Calculated properties

rVV10 predicts that monoclinic C6H14N2 (P21/c) (under biaxial strain of +2.25% in the (001) plane, other dimensions fixed) has a hole mass (harmonic mean over directions) of 2.301 m_e, an energy relative to the unstrained cell of 0.614 meV/atom and a mean in-plane stress, positive in tension of 0.543 GPa.

SCAN gives cubic Cs2AgRhCl6 (Fm-3m) a hole mass (harmonic mean over directions) of 3.327 m_e.

vdW-DF2 predicts that orthorhombic BaGa2Se4 (Cccm) (biaxially strained by +0.75% in the (010) plane) has a hole mass (harmonic mean over directions) of 0.630 m_e, an energy relative to the unstrained cell of 0.587 meV/atom and a mean in-plane stress, positive in tension of 0.407 GPa.

DFT-LDA predicts that orthorhombic Mg2AgCl5 (Cmcm) (remark: doubtful) has a hole mass (harmonic mean over directions) of 4.766 m_e.

AM05 gives Pb3ZrTiSnO9 (Cm) (-0.5% biaxial strain in the (010) plane) a hole mass (harmonic mean over directions) of 0.707 m_e.

GGA-PBEsol gives rhombohedral Mg2Zn5Se2Te5 (R3m) a hole mass (harmonic mean over directions) of 0.254 m_e.

GGA-PBEsol gives tetragonal LiBSe2 (I-42d) a hole mass (harmonic mean over directions) of 0.363 m_e and a median energy of the optical transitions of 5.762 eV.

HSE gives tetragonal Rb2LiAuH6 (I4/mmm) (+1% uniaxial deformation along [100]) (remark: doubtful) a hole mass (harmonic mean over directions) of 0.863 m_e.